Computed values

crystal; space group; method; D_calc [g/cm³]; E_coh [eV/atom]
SrAlH4I; P-1; r2SCAN+rVV10; 2.98; 2.96